rhombohedral yttrium oxyfluoride, rhodium-for-yttrium substitution, in the growth that favours it most, with chemical potentials relative to the elements of 0 eV for Rh and -7.6 eV for Y
functional: r2SCAN with HSE06 band edges
remark: an unsure finite-size correction; not checked against measurements
formation energy at the VBM for charge state -4: 21.05 eV

w-indium(III) nitride, rhodium-for-indium substitution, with chemical potentials relative to the elements of -1.58 eV for Rh and 0 eV for In
functional: r2SCAN with HSE06 band edges + a hydrogenic model with r2SCAN's band mass
remark: an unsure finite-size correction; not checked against measurements
formation energy at the VBM for charge state +1: 3.21 eV
formation energy at the VBM for charge state 0: 3.88 eV

HZO in P2₁, No. 4, beryllium-for-zirconium substitution, an ordered alloy, in the growth that favours it most, with chemical potentials relative to the elements of -4.85 eV for Be and -9.04 eV for Zr
functional: r2SCAN with HSE06 band edges
remark: not checked against measurements
formation energy at the VBM for charge state +3: 1.58 eV
formation energy at the VBM for charge state +2: 2.36 eV
formation energy at the VBM for charge state 0: 4.69 eV
formation energy at the VBM for charge state -2: 7.04 eV
formation energy (EF = Eg/2): 1.34 eV

zinc-blende cadmium telluride, germanium-for-tellurium substitution, in the growth that favours it most, with chemical potentials relative to the elements of 0 eV for Ge and -1.03 eV for Te
functional: r2SCAN+rVV10 with HSE06 band edges
remark: not checked against measurements
formation energy at the VBM for charge state +3: 1.90 eV
formation energy at the VBM for charge state +2: 1.65 eV
formation energy at the VBM for charge state +1: 2.05 eV
formation energy at the VBM for charge state 0: 2.26 eV
formation energy at the VBM for charge state -2: 4.22 eV

HfSiO4 in I41/amd, Au on Hf's site, in the growth that favours it most, with chemical potentials relative to the elements of 0 eV for Au and -9.45 eV for Hf
functional: r2SCAN with HSE06 band edges
remark: not checked against measurements
formation energy at the VBM for charge state -3: 15.43 eV
formation energy (EF = Eg/2): 3.28 eV

GaAl3P4 in P-43m, interstitial Fe, an ordered alloy, in the growth that favours it most, with chemical potentials relative to the elements of -0.09 eV for Fe
functional: r2SCAN with HSE06 band edges
remark: a lower state may be missing; not checked against measurements
formation energy at the VBM for charge state +2: 0.36 eV
formation energy at the VBM for charge state +1: 0.90 eV
formation energy at the VBM for charge state 0: 2.49 eV
formation energy at the VBM for charge state -1: 5.12 eV
formation energy at the VBM for charge state -2: 8.06 eV
formation energy (EF = Eg/2): 2.05 eV

Al4Sb3As in P-43m, Li on Al's site, an ordered alloy, in the growth that favours it most, with chemical potentials relative to the elements of -1.01 eV for Li and -0.48 eV for Al
functional: r2SCAN+rVV10 with HSE06 band edges
remark: not checked against measurements
formation energy at the VBM for charge state -1: 2.27 eV
formation energy at the VBM for charge state -2: 2.88 eV
formation energy (EF = Eg/2): 1.46 eV

InAl₃P₄ in P-43m, No. 215, lanthanum-for-indium substitution, an ordered alloy, in the growth that favours it most, with chemical potentials relative to the elements of -2.87 eV for La and 0 eV for In
functional: r2SCAN with HSE06 band edges
remark: the defect may not keep this charge in a larger cell; not checked against measurements
formation energy at the VBM for charge state -1: 5.44 eV

alpha-bismuth triselenide, iron at an interstitial site, in the growth that favours it most, with chemical potentials relative to the elements of -0.05 eV for Fe
functional: r2SCAN+rVV10 with HSE06 band edges
remark: a lower state may be missing; not checked against measurements
formation energy at the VBM for charge state +3: -0.80 eV
formation energy at the VBM for charge state +2: -0.38 eV
formation energy (EF = Eg/2): 0.42 eV

InAlP2 in P-4m2, interstitial C, in the growth that favours it most, with chemical potentials relative to the elements of 0 eV for C
functional: r2SCAN with HSE06 band edges
remark: a lower state may be missing; not checked against measurements
formation energy at the VBM for charge state +2: 3.02 eV
formation energy at the VBM for charge state +1: 3.20 eV
formation energy at the VBM for charge state 0: 4.26 eV
formation energy at the VBM for charge state -1: 5.71 eV
formation energy at the VBM for charge state -2: 8.09 eV
formation energy (EF = Eg/2): 4.26 eV

BiSbTe₃ in P2/m, No. 10, aluminum at an interstitial site, an ordered alloy, in the growth that favours it most, with chemical potentials relative to the elements of -1.02 eV for Al
functional: r2SCAN+rVV10 with HSE06 band edges
remark: an unsure finite-size correction; a lower state may be missing; not checked against measurements
formation energy at the VBM for charge state +3: 0.23 eV
formation energy at the VBM for charge state +1: 0.88 eV
formation energy (EF = Eg/2): 1.14 eV

luzonite Ga₃AlAs₄ in P-43m, No. 215, boron at an interstitial site, an ordered alloy, in the growth that favours it most, with chemical potentials relative to the elements of -0.09 eV for B
functional: r2SCAN with HSE06 band edges
remark: a lower state may be missing; not checked against measurements
formation energy at the VBM for charge state -3: 9.43 eV
formation energy (EF = Eg/2): 4.07 eV

cadmoselite (cadmium selenide), gold at an interstitial site, in the growth that favours it most, with chemical potentials relative to the elements of 0 eV for Au
functional: r2SCAN+rVV10 with HSE06 band edges
remark: a lower state may be missing; not checked against measurements
formation energy at the VBM for charge state +1: 0.23 eV
formation energy (EF = Eg/2): 1.02 eV

tetragonal lead titanium oxide in P4mm, No. 99, palladium-for-lead substitution, in the growth that favours it most, with chemical potentials relative to the elements of 0 eV for Pd and -1.49 eV for Pb
functional: r2SCAN with HSE06 band edges + a polaron self-interaction correction
remark: not checked against measurements
formation energy at the VBM for charge state +1: 0.66 eV

cristobalite-like germanium diselenide in I-42d, No. 122, molybdenum at an interstitial site, in the growth that favours it most, with chemical potentials relative to the elements of -1.42 eV for Mo
functional: r2SCAN+rVV10 with HSE06 band edges
remark: a lower state may be missing; not checked against measurements
formation energy at the VBM for charge state +2: 1.09 eV
formation energy at the VBM for charge state +1: 2.12 eV
formation energy at the VBM for charge state 0: 3.45 eV
formation energy at the VBM for charge state -1: 5.39 eV
formation energy at the VBM for charge state -2: 6.91 eV
formation energy at the VBM for charge state -3: 8.86 eV

MgZn₇Se₈ in F-43m, No. 216, tantalum at an interstitial site, an ordered alloy, in the growth that favours it most, with chemical potentials relative to the elements of -0.06 eV for Ta
functional: r2SCAN with HSE06 band edges
remark: a lower state may be missing; not checked against measurements
formation energy at the VBM for charge state +2: 1.01 eV
formation energy at the VBM for charge state +1: 2.98 eV
formation energy at the VBM for charge state -1: 8.06 eV
formation energy (EF = Eg/2): 3.51 eV